Nb₂HfCN₂ [Immm, No. 71] by PET-OMat-S (machine-learned potential) → B_0 264 GPa
ZnPtIrMg [F4̄3m, No. 216] by DFT (LDA) → ΔE_f -0.44 eV atom⁻¹
Be₃MgS₂Te₂ [Amm2, No. 38] by DFT-HSE06 → ΔE_f -0.79 eV atom⁻¹
Ba₂P [Pnnm, No. 58] by GAM → volume 47.3 Å³/atom
Nb₂CuS₅O [P1, No. 1], +4.5% uniaxial deformation along [010], cell otherwise fixed by HSE12s → calculated bandgap 0.00 eV
PdGa2S4 [C2/m] by DFT-PBEsol → DOS near E_F (about ±0.2 eV) 0.459 states/eV per atom
Sn₂Al₃CoSc₃ [P6̄2m, No. 189] by DFT-PBEsol → lowest optical phonon frequency at Γ (imaginary shown as negative) 122.7 cm^-1, phonon-limited in-plane resistivity ρ_ab at 300 K 25.07 μΩ·cm, phonon-limited electrical resistivity ρ_c at 300 K 30.49 μΩ·cm, electron-phonon coupling strength λ 0.194, mean free path of electrons at 300 K 9.743 nm
TiNa₂TeO₆ [Fm3̄m, No. 225] by DD-r²SCANH → calculated E_g^dir 4.153 eV, median optical transition energy E_med 9.523 eV
ordered PbS₀.₂Se₀.₆Te₀.₂ [I4mm, No. 107] by DFT-PBEsol → ΔE_f -0.48 eV atom⁻¹
NbWGe₂ [P6̄m2, No. 187] by vdW-DF3-opt2 → ΔE_f -0.03 eV atom⁻¹
Mo₂Si₃C₅ [R3m, No. 160], biaxial ε_∥ = +1%, (0001) plane by DFT-PBEsol → volume 11.3 Å³/atom
Hf₂GeN [P6₃/mmc, No. 194], biaxial ε_∥ = -1.2%, (0001) plane by r²SCAN-L → volume 15.0 Å³/atom
Y2Sc2AlN5 [Immm] by r²SCAN+rVV10 → calculated E_g^dir 1.054 eV
Ag₄Sr [I4/mmm, No. 139] by SevenNet-l3i5 (machine-learned potential) → volume 23.3 Å³/atom
ScIn3AlN5 [R3m], +2% uniaxial strain along [1-100] by SevenNet-l3i5 (machine-learned potential) → lowest optical phonon frequency at Γ (imaginary shown as negative) 52.91 cm^-1
Sr4Au4As3P [Imm2], -1.5% biaxial strain in the (001) plane by DFT-r2SCAN → volume 25.5 Å³/atom